Computed values

[PBEsol ΔSCF on r2SCAN+rVV10 geometries] hydroxylated m-HfO₂(1̄11) with terminal and bridging OH coverages of 2.3 and 2.3 nm⁻², N atom (in C6H15HfN2; bonded to 2 C and Hf, and to Hf of the surface; N-C 1.46 to 1.49 Å, N-Hf 2.15 Å, N-surface Hf 2.27 Å) of the adsorbed product of the step O-Hf(NEtMe)3* → O-Hf(NEtMe)(NMeCHMe)* + HNEtMe (earlier: Hf(NEtMe)4 binds at O-H and loses NEtMe as HNEtMe), coverage 0.76 per nm² (remark: not checked against measurements; the product may have lower forms): N 1s binding energy shift vs. N bound to 2 C and Hf in gaseous TEMAH = -0.05 eV
[HSE06 ΔSCF on r2SCAN+rVV10 geometries] amorphous SiO₂ surface at a coverage of 4.1 OH per nm², N atom (in a molecule with no bond to the surface; bonded to 2 H and C; accepting an H bond from O) of intact adsorbed (3-aminopropyl)triethoxysilane, coverage 0.69 per nm² (remark: not checked against measurements; one small patch, and a learned potential made the glass; the surface is metastable, as it has a lower form): core-level N 1s binding-energy shift (relative to N bonded to 2 H and C in gaseous APTES) = 0.54 eV
[HSE06 ΔSCF] Al₀.₂₅Ga₀.₇₅N with Si₃N₄ films on its polar faces, N atom (bonded to 2 Si at 1.73 to 1.78 Å and 1 Ga at 2.01 Å; 2.7 Å from the defect's centre; 1.4 Å into the amorphous Si3N4 from the interface at the metal face (0001) of Al0.25Ga0.75N) at interstitial H (charge -1; 0.9 Å into the amorphous Si3N4 from the interface at the metal face (0001) of Al0.25Ga0.75N) in a stack (remark: atoms' shifts narrowly missed their lab check; one small model of the interface; a bond of the stack has broken; includes this model's interface dipole): N 1s core-level shift (CLS) from the mean binding energy inside the Al₀.₂₅Ga₀.₇₅N in the absence of the defect = -0.49 eV
[r2SCAN ΔSCF] GaN, Ca dopant on a Ga site, charge -1, atom: N with 3 Ga at 1.88 to 1.89 Å and 1 Ca at 2.22 Å, 2.2 Å from the defect (remark: such values missed their lab check): ΔEB(N 1s) relative to the perfect crystal = -1.30 eV, initial-state term of ΔEB(N 1s) (defective minus perfect crystal) = -1.43 eV, final-state contribution to the N 1s core-level shift relative to the perfect crystal = 0.13 eV
[HSE06 ΔSCF on r2SCAN+rVV10 geometries] hydroxylated wurtzite ZnO(0001), with 5.6 bridging OH per nm², N atom (in C6H18N3Zr; bonded to 2 C and Zr) of the adsorbed product of the step O-H* + Zr(NMe2)4 → O-Zr(NMe2)3* + HNMe2, coverage 0.92 per nm² (remark: not checked against measurements; the slab has an unscreened polarization field; the product may have lower forms): N 1s core-level shift relative to N bonded to 2 C and Zr in gas-phase Zr(NMe2)4 = -1.86 eV
[PBEsol ΔSCF on HSE06 geometries] Si₃N₄ on (111)-oriented Si, N atom (bonded to 1 H at 1.01 Å and 2 Si at 1.69 to 1.76 Å; 1.1 Å into the amorphous Si3N4 from the interface) in a stack (remark: atoms' shifts narrowly missed their lab check; one small model of the interface): N 1s CLS vs. mean BE inside a-Si₃N₄ = 0.12 eV, initial-state ΔBE(N 1s) vs. mean line in the a-Si₃N₄ interior = 0.19 eV, total minus initial-state N 1s core-level shift (both relative to the mean line inside the amorphous Si₃N₄) = -0.07 eV
[r2SCAN ΔSCF] beta-Si₃N₄, Au interstitial, charge -1, atom: N with 3 Si at 1.72 to 1.77 Å, 4.4 Å from the defect (remark: such values missed their lab check): ΔEB(N 1s) relative to the same site in the perfect lattice = -0.57 eV, N 1s core-level shift with respect to the site-averaged pristine bulk value = -0.88 eV, N 1s initial-state CLS vs. the equivalent site in defect-free bulk = -0.53 eV, final-state relaxation contribution to the N 1s BE shift from the perfect-lattice value at the same site = -0.04 eV
[r2SCAN ΔSCF] wurtzite AlN (space group P63mc), vacancy of Al next to interstitial H, charge -2, atom: N with 3 Al at 1.79 to 1.80 Å, 2.1 Å from the defect (remark: such values missed their lab check): ΔEB(N 1s) relative to the perfect crystal = -2.55 eV, initial-state term of ΔEB(N 1s) (defective minus perfect crystal) = -2.45 eV, final-state contribution to the N 1s core-level shift relative to the perfect crystal = -0.10 eV
[PBEsol ΔSCF on HSE06 geometries] Si₄O₅N₂ on (001)-oriented Si, N atom (bonded to 4 Si at 1.79 to 2.02 Å; 5.9 Å from the defect's centre; 1.7 Å into the amorphous Si4O5N2 from the interface) at a Si vacancy (charge 0; 1.8 Å into the Si from the interface) in a stack (remark: atoms' shifts narrowly missed their lab check; one small model of the interface; atoms move off their sites; not converged with the cell's size): N 1s CLS vs. the same atom with the defect absent = 1.50 eV, initial-state part of the defect-induced N 1s BE shift (same atom, with vs. without the defect) = 2.08 eV
[r2SCAN ΔSCF on r2SCAN+rVV10 geometries] Mo(110)-(2×1) with 0.5 ML of O in threefold hollow sites, N atom (bonded to H, N and C) of intact adsorbed benzotriazole, coverage 0.89 per nm² (remark: not checked against measurements): core-level N 1s binding-energy shift (relative to N bonded to H, C and N in gaseous benzotriazole, after adding the adsorbate-free surface's work function) = -1.34 eV, initial-state part of the N 1s shift (relative to N bonded to H, C and N in gaseous benzotriazole, after adding the adsorbate-free surface's work function) = 1.63 eV, final-state (screening) part of the N 1s shift (relative to N bonded to H, C and N in gaseous benzotriazole, after adding the adsorbate-free surface's work function) = -2.97 eV
[PBEsol ΔSCF on r2SCAN+rVV10 geometries] Ir(111)-(2×2) with 0.25 ML of O in fcc sites, N atom (in C10H28N5Ta; bonded to 2 C and Ta; N-C 1.32 to 1.47 Å, N-Ta 2.23 Å) of reacted Ta(NMe2)5 (split into C10H28N5Ta (on Ir and O) and 2 × H (on Ir)), coverage 0.98 per nm² (remark: not checked against measurements; other products may be lower): N 1s core-level shift with respect to the mean of the nonequivalent N sites bound to 2 C and Ta in gaseous PDMAT after adding the adsorbate-free surface's work function = 0.40 eV
[RPBE ΔSCF on r2SCAN+rVV10 geometries] adsorbate-free Ru(0001), N atom (bonded to 2 C and Ta, and to Ru of the surface; one of 3 alike) of intact adsorbed Ta(NMe2)5, coverage 0.99 per nm² (remark: not checked against measurements; at best metastable, as a reacted form is lower): core-level N 1s binding-energy shift (relative to N bonded to 2 C and Ta in gaseous Ta(NMe2)5, 1.45, 1.45 and 2.04 Å from its heavy neighbours, after adding the adsorbate-free surface's work function) = 0.48 eV
[RPBE ΔSCF on r2SCAN+rVV10 geometries] clean NiSi(010) slab (Miller indices referred to the Pnma cell with b shortest), N atom (bonded to O and Co, and to Si and Ni of the surface) of intact adsorbed Co(CO)3(NO), coverage 0.89 per nm² (remark: not checked against measurements; the thin slab distorts; the surface is metastable, as it has a lower form; partly dissociated, with a bond stretched by over 18%; a bond of the surface opens): N 1s core-electron binding energy shift (ΔCEBE) from the N with bonded neighbours O and Co in Co(CO)₃(NO) vapour, once the pre-adsorption work function is added to the surface value = -5.08 eV
[PBEsol ΔSCF on r2SCAN+rVV10 geometries] bare, unpassivated (001) surface of the C54 polymorph of TiSi₂, N atom (in N2; bonded to N) of reacted N2O (split into N2 (on Ti) and O (on Si and Ti)), coverage 0.64 per nm² (remark: not checked against measurements; the thin slab distorts; the surface is metastable, as it has a lower form; other products may be lower): change in N 1s binding energy from that of N bonded to N in N₂O vapour, after adding the surface's pre-adsorption work function = -5.78 eV
[PBEsol ΔSCF on r2SCAN geometries] zinc-blende GaAs (space group F-43m), N on As's site next to a vacancy of Ga, charge -3, atom: N with 3 Ga at 1.92 Å, part of the defect (remark: such values missed their lab check; one k-point can split like atoms by about 0.3 eV): N 1s core-level binding energy shift relative to substitutional N on the As site in charge state 0 = -1.75 eV
[r2SCAN ΔSCF on r2SCAN+rVV10 geometries] hydroxylated (0001) surface of α-Al₂O₃ with a bridging OH density of 15.3 nm⁻², N atom (in C10H24MoN3; bonded to 2 C and Mo; accepting an H bond from O) of the adsorbed product of the step O-H* + Mo(NtBu)2(NMe2)2 → O-Mo(NtBu)2(NMe2)* + HNMe2, coverage 0.73 per nm² (remark: not checked against measurements; the product may have lower forms): core-level N 1s binding-energy shift (relative to N bonded to 2 C and Mo in gaseous Mo(NtBu)2(NMe2)2) = -0.27 eV, initial-state part of the N 1s shift (relative to N bonded to 2 C and Mo in gaseous Mo(NtBu)2(NMe2)2) = 0.41 eV, final-state (screening) part of the N 1s shift (relative to N bonded to 2 C and Mo in gaseous Mo(NtBu)2(NMe2)2) = -0.68 eV
[HSE06 ΔSCF] SiO₂-covered Si₃N₄ (model 2), N atom (bonded to 3 Si at 1.73 to 1.78 Å; 6.6 Å into the amorphous Si3N4 from the interface) in a stack (remark: atoms' shifts narrowly missed their lab check; one small model of the interface): N 1s CLS vs. mean BE inside a-Si₃N₄ = -0.28 eV
[r2SCAN ΔSCF on r2SCAN+rVV10 geometries] bare m-ZrO₂(1̄11) surface, N atom (in C3H10NSi; bonded to H and Si, and to 2 Zr of the surface) of reacted SiMe3(NHSiMe3) (split into C3H9Si (on O) and C3H10NSi (on Zr)), coverage 0.75 per nm² (remark: not checked against measurements; other products may be lower): core-level N 1s binding-energy shift (relative to N bonded to H and 2 Si in gaseous SiMe3(NHSiMe3)) = -1.23 eV, initial-state part of the N 1s shift (relative to N bonded to H and 2 Si in gaseous SiMe3(NHSiMe3)) = 0.60 eV, final-state (screening) part of the N 1s shift (relative to N bonded to H and 2 Si in gaseous SiMe3(NHSiMe3)) = -1.83 eV
[PBEsol ΔSCF on r2SCAN+rVV10 geometries] bare a-InGaZnO₄ surface, N atom (bonded to 2 C and Hf) of intact adsorbed HfCp(NMe2)3, coverage 0.86 per nm² (remark: not checked against measurements; one small patch, and a learned potential made the glass): XPS N 1s chemical shift referenced to N bonded to 2 C and one Hf in gaseous tris(dimethylamido)cyclopentadienylhafnium = 0.50 eV
[PBEsol ΔSCF on r2SCAN+rVV10 geometries] adsorbate-free W(110), N atom (in C5H16NSi2; bonded to H and 2 Si, and to W of the surface) of reacted SiMe3(NHSiMe3) (split into C5H16NSi2 (on W) and CH3 (on W)), coverage 0.88 per nm² (remark: not checked against measurements; other products may be lower): core-level N 1s binding-energy shift (relative to N bonded to H and 2 Si in gaseous SiMe3(NHSiMe3), after adding the adsorbate-free surface's work function) = 0.09 eV
[r2SCAN ΔSCF on r2SCAN+rVV10 geometries] adsorbate-free Al(111), N atom (bonded to 3 Al of the surface) of adsorbed atomic N, coverage 0.91 per nm² (remark: not checked against measurements): ΔEB(N 1s) relative to N bound to 3 H in NH₃(g), with the adsorbate-free work function φ added to the Fermi-referenced EB = -5.93 eV, initial-state contribution to ΔCEBE(N 1s) w.r.t. N bonded to 3 H in an isolated NH₃ molecule, with the work function φ of the adsorbate-free slab added = -0.59 eV, screening contribution ΔE_scr to the N 1s XPS shift from N with 3 H nearest neighbours in NH₃ vapour, after adding the surface's pre-adsorption work function = -5.34 eV
[PBEsol ΔSCF on r2SCAN+rVV10 geometries] bare Si(100) slab with p(2×2) dimer buckling, N atom (bonded to N and C, and to Si of the surface) of intact adsorbed benzotriazole, coverage 0.85 per nm² (remark: not checked against measurements; less sure, as electrons probably drifted into a level that the hole pulls down): core-level N 1s binding-energy shift (relative to N bonded to N and C in gaseous benzotriazole) = 0.80 eV
[HSE06 ΔSCF on r2SCAN geometries] h-BN (space group P6₃/mmc), C dopant on a N site, at the measured lattice, charge -1, atom: N with 3 B at 1.42 to 1.47 Å, 2.5 Å from the defect (remark: such values missed their lab check): ΔEB(N 1s) relative to the perfect crystal = -1.34 eV
[PBEsol ΔSCF on r2SCAN+rVV10 geometries] pristine CoSi₂(111) terminated by a complete Si–Co–Si triple layer, N atom (bonded to 2 C and Si, and to Si of the surface; one of 2 alike) of intact adsorbed SiMe2(NMe2)2, coverage 0.91 per nm² (remark: not checked against measurements): N 1s CLS (reference: N bonded to 2 C and Si in gaseous BDMADMS, adsorbate-free surface WF added) = 1.58 eV
[LAK ΔSCF on r2SCAN geometries] TiN(001)/m-HfO₂(010)/TiN(001) stack with 7.5 extra O atoms per nm², N atom (bonded to 5 Ti at 1.89 to 2.33 Å and 1 Al at 2.28 Å; bonded to the added Al; 0.3 Å into the electrode from the electrode's outer plane) at Al on N's site (in the electrode's outer plane) in a stack (remark: atoms' shifts narrowly missed their lab check; one small model of the interface; includes a wider rearrangement of the stack; atoms move off their sites): N 1s CLS vs. the same atom with the defect absent = 1.06 eV
[RPBE ΔSCF on r2SCAN+rVV10 geometries] adsorbate-free Rh(111), N atom (in N2; bonded to N) of reacted N2O (split into N2 (on Rh) and O (on Rh)), coverage 1.01 per nm² (remark: not checked against measurements; other products may be lower): core-level N 1s binding-energy shift (relative to N bonded to N and O in gaseous N2O, after adding the adsorbate-free surface's work function) = -8.39 eV
[PBEsol ΔSCF on r2SCAN+rVV10 geometries] clean TiN(100), N atom (bonded to 2 H and N, and to Ti of the surface; one of 2 alike) of intact adsorbed N2H4, coverage 0.86 per nm² (remark: not checked against measurements): EB(N 1s) + Φ(adsorbate-free surface) − EB(N 1s, N bonded to 2 H and N in N₂H₄ gas) = -1.59 eV